| compound | symmetry | system | observed | functional | remark | result |
|---|---|---|---|---|---|---|
| body-centered tetragonal In | - | uniaxial [001] strain of +3% | unstrained In (I4/mmm): refractive index 1.29 (at 600 nm, 298 K) | SCAN | - | spectral reflectance at 589 nm 87.75 %; real refractive index (589 nm) 1.310; k at 589 nm 6.118; real refractive index (193 nm) 0.142; k at 193 nm 1.835 |
| Pd5PbP | No. 123 | - | - | TM | - | spectral reflectance at 589 nm 60.86 %; real refractive index (589 nm) 2.845; k at 589 nm 3.780; real refractive index (193 nm) 1.576; k at 193 nm 1.685 |
| Au4TeSe5 | No. 87 | cell parameters taken from Ag4TeSe5 | - | r2SCAN meta-GGA | - | spectral reflectance at 589 nm 77.28 %; real refractive index (589 nm) 1.762; k at 589 nm 4.836; real refractive index (193 nm) 0.742; k at 193 nm 1.527 |
| Hf2V6SiGe3 | No. 5 | cell parameters taken from Hf2Ta6SiGe3 | - | r2SCAN meta-GGA | - | spectral reflectance at 589 nm 53.38 %; real refractive index (589 nm) 3.113; k at 589 nm 3.129; real refractive index (193 nm) 1.508; k at 193 nm 2.368 |
| Mn5Co | No. 189 | shear strain of +4.5% between the [0001] and [11-20] directions | - | r2SCAN meta-GGA | - | spectral reflectance at 589 nm 71.95 %; real refractive index (589 nm) 4.902 |
| CaO4 | No. 10 | - | - | r2SCAN-L | - | spectral reflectance at 589 nm 14.37 %; real refractive index (589 nm) 0.474; k at 589 nm 0.206; real refractive index (193 nm) 2.093; k at 193 nm 0.426 |
| Mo2Si | No. 189 | - | - | GGA-PBEsol | - | spectral reflectance at 589 nm 59.99 %; real refractive index (589 nm) 3.850; k at 589 nm 3.869; real refractive index (193 nm) 1.595; k at 193 nm 2.409 |
| CoTiCl6 | No. 148 | cell parameters taken from MnTiCl6 | - | GGA-PBEsol | - | spectral reflectance at 589 nm 22.58 %; real refractive index (589 nm) 2.488; k at 589 nm 0.830; real refractive index (193 nm) 1.728; k at 193 nm 0.462 |
| SrPbZnSb2 | No. 36 | cell parameters taken from SrSnZnSb2 | - | r2SCAN meta-GGA | - | spectral reflectance at 589 nm 50.90 %; real refractive index (589 nm) 4.354; k at 589 nm 2.608; real refractive index (193 nm) 0.677; k at 193 nm 2.066 |
| ZrRuSi | No. 189 | uniaxial [11-20] strain of +4.5% | - | r2SCAN meta-GGA | doubtful: the k-mesh, or the interpolation on it, may be too coarse | spectral reflectance at 589 nm 52.90 %; real refractive index (589 nm) 4.159; k at 589 nm 2.951 |
| Mg2Zr2PdPtIn2 | No. 115 | - | - | r2SCAN meta-GGA | - | spectral reflectance at 589 nm 44.69 %; real refractive index (589 nm) 2.643; k at 589 nm 2.417; real refractive index (193 nm) 1.561; k at 193 nm 2.252 |
| CrRhNi2 | No. 22 | under biaxial strain of +1.2% in the (001) plane | - | GGA-PBEsol | doubtful: it relaxed to a cell whose proportions differ from the given one's by over 8% | spectral reflectance at 589 nm 74.57 %; real refractive index (589 nm) 3.519; k at 589 nm 5.909; real refractive index (193 nm) 0.858; k at 193 nm 2.016 |
| TaVSi6C8 | No. 6 | - | - | r2SCAN meta-GGA | - | spectral reflectance at 589 nm 29.11 %; real refractive index (589 nm) 3.289; k at 589 nm 0.401; real refractive index (193 nm) 2.886; k at 193 nm 1.388 |
| Nb5W4Co | No. 123 | - | - | r2SCAN meta-GGA | - | spectral reflectance at 589 nm 60.29 %; real refractive index (589 nm) 2.959; k at 589 nm 3.759; real refractive index (193 nm) 1.148; k at 193 nm 3.257 |
| Ca2Mg2SiGe | No. 26 | - | - | GGA-PBEsol | - | spectral reflectance at 589 nm 61.34 %; real refractive index (589 nm) 4.727; k at 589 nm 4.013; real refractive index (193 nm) 0.809; k at 193 nm 1.856 |
| Ba3SrNi2As2O12 | No. 115 | - | - | GGA-PBEsol | doubtful: two programs disagree under PBEsol | spectral reflectance at 589 nm 44.40 % |
| Pb2Hg4SSe5 | P3m1 | - | - | GGA-PBEsol | - | spectral reflectance at 589 nm 31.61 %; real refractive index (589 nm) 3.223; k at 589 nm 1.008; real refractive index (193 nm) 1.662; k at 193 nm 1.837 |
| Pb2Cd6S7Se | No. 156 | - | - | r2SCAN meta-GGA | - | spectral reflectance at 589 nm 23.57 %; real refractive index (589 nm) 2.872; k at 589 nm 0.201; real refractive index (193 nm) 1.777; k at 193 nm 1.652 |
| BaMoV2O8 | P-3m1 | - | - | TASK | - | spectral reflectance at 589 nm 19.16 %; real refractive index (589 nm) 1.736; k at 589 nm 1.051; real refractive index (193 nm) 1.703; k at 193 nm 1.032 |
| Hf2CN | C2/m | at 4.5 GPa | - | r2SCAN meta-GGA | doubtful: two programs disagree under PBEsol | spectral reflectance at 589 nm 45.30 %; k at 589 nm 1.758; k at 193 nm 1.754 |
| In5GaAs3Sb3 | No. 25 | under biaxial strain of +1.5% in the (100) plane | - | GGA-PBEsol | - | spectral reflectance at 589 nm 41.58 %; real refractive index (589 nm) 3.825; real refractive index (193 nm) 0.796; k at 193 nm 2.075 |
| Co4AuSn5 | No. 123 | cell parameters taken from Co4AuGa5 | - | GGA-PBEsol | - | spectral reflectance at 589 nm 53.69 %; real refractive index (589 nm) 2.420; k at 589 nm 3.034; real refractive index (193 nm) 2.626; k at 193 nm 2.363 |
| GeSiO3 | No. 221 | - | - | HSEsol | - | spectral reflectance at 589 nm 18.52 %; real refractive index (589 nm) 2.511; k at 589 nm 0.000; real refractive index (193 nm) 2.318; k at 193 nm 2.098 |
| MgPd3Cu2 | No. 164 | biaxially strained by +4.5% in the (10-10) plane, cell otherwise fixed | - | GGA-PBEsol | - | spectral reflectance at 589 nm 61.35 %; real refractive index (589 nm) 2.157; k at 589 nm 3.515; real refractive index (193 nm) 1.103; k at 193 nm 1.288 |